First-principles data

| crystal | system | functional | remark | result |
|---|---|---|---|---|
| reaction Ru(CH3NC(CH3)NCH2)(Me-amd)* → Ru(Me-amd)* + CH3NC(CH3)NCH2* on Ru(0001) | Me-amd: N,N'-dimethylacetamidinate | harmonic transition-state theory on rev-vdW-DF2 | this method missed its lab check on barriers | log10 of the forward rate constant in s⁻¹ (200 °C) 5.3; log10 of the forward rate constant in s⁻¹ (300 °C) 7.1; log10 of the forward rate constant in s⁻¹ (400 °C) 8.4; log10 of the backward rate constant in s⁻¹ (300 °C, per site at unit coverages) 6.3 |
| surface dissociation step AlFI₃* + * → AlI₃* + F* on Al/Ir-terminated IrAl(110) | - | harmonic transition-state theory on rev-vdW-DF2 | this method missed its lab check on barriers; a bond is so stretched that an adsorbate may be little more than its pieces; the barrier may be far too high, as the path may not begin at the reactant's lowest pose; only an estimate, as no saddle converged | log10 of the forward rate constant in s⁻¹ (200 °C) -6.0; log10 of the forward rate constant in s⁻¹ (300 °C) -2.7; log10 of the forward rate constant in s⁻¹ (400 °C) -0.5 |